DFT results

formula & space group & case & method & remark & result \\
\hline
ordered Cd0.5Hg0.5Te & No. 115 & 2/2 superlattice & r2SCAN meta-GGA & - & mean atomic volume 35 Å³/atom \\
MnFeZnAl3 & No. 139 & - & GGA-PBEsol & - & calculated energy band gap 0.0 eV \\
ZrIr2In & No. 123 & - & LAK & - & mean density of states in a window of roughly ±0.2 eV centred on E_F 0.296 states/eV per atom \\
Sc3Pb & No. 194 & - & DFT-LDA & doubtful: it includes the strain energy of another functional's geometry & E_form -0.3 eV/atom \\